Compound & Symmetry & Functional & Energy of formation [eV per atom] \\
\hline
YAuZn2Al & #44 & r2SCAN meta-GGA & -0.55 \\
KNaS3 & Cmc21 & r2SCAN+rVV10 & -0.89 \\
Mg2TlIn & #166 & r2SCAN meta-GGA & -0.07 \\
EuHgSnS4 & #40 & r2SCAN+rVV10 & -0.99 \\
Ba2Mg4AuGe3 & #115 & r2SCAN meta-GGA & -0.56 \\
Cs2KScF6 & #225 & r2SCAN meta-GGA & -3.60 \\
La3Cu2Te7 & #40 & r2SCAN+rVV10 & -1.20 \\
Fe6Zn2CN & #12 & r2SCAN meta-GGA & 0.01 \\